Calculated properties

r2SCAN+U gives BaFeO3 (space group P63mc) a calculated energy band gap of 0.7 eV.